DFT results

crystal  system  method  remark  result
isolated He⁰–Al⁰ atom pair  lowest-energy state found, classical scattering from the repulsive branch, He incident on Al at rest, as a function of laboratory energy  scalar-relativistic r2SCAN  not checked against measurements  Sn at 115 eV 28.7 eV Å²; Sn at 345 eV 34.9 eV Å²; Sn at 1148 eV 34.4 eV Å²; Sn at 3445 eV 29.5 eV Å²
isolated Ti⁰–Tc⁰ atom pair  lowest-energy state found, classical scattering from the repulsive branch, Ti incident on Tc at rest, as a function of laboratory energy  scalar-relativistic r2SCAN  not checked against measurements  Sn at 149 eV 233 eV Å²; Sn at 447 eV 461 eV Å²; Sn at 1489 eV 875 eV Å²; Sn at 4467 eV 1330 eV Å²
isolated H⁰–Li⁰ atom pair  lowest-energy state found, classical scattering from the repulsive branch, H incident on Li at rest, as a function of laboratory energy  scalar-relativistic r2SCAN  not checked against measurements  Sn at 115 eV 5.43 eV Å²; Sn at 344 eV 4.34 eV Å²
an isolated pair of neutral Br and Sr atoms  lowest electronic state found, classical scattering by the repulsive part of the potential, Br striking Sr at rest, by laboratory energy  scalar-relativistic r2SCAN  not checked against measurements  Sn at 191 eV 476 eV Å²; Sn at 574 eV 842 eV Å²; Sn at 1912 eV 1440 eV Å²; Sn at 5736 eV 2290 eV Å²